Computed values

Calculations on rhombohedral SnGe2C in R3m with hybrid DFT (HSE06) yield a formation energy of 0.51 eV/atom. With DFT (r2SCAN), we obtain for triclinic InGaTeS5 in P1 (remark: doubtful) a hole mass (harmonic mean over directions) of 2.066 m_e. With DFT (r2SCAN), we obtain for tetragonal ordered MgS0.8Se0.2 in I4/mmm a bulk modulus of 77 GPa. Calculations on rhombohedral ZrTe2 in R-3m with r2SCAN+D3(BJ) (remark: without LO-TO splitting) yield a highest zone-center phonon of 215 cm-1.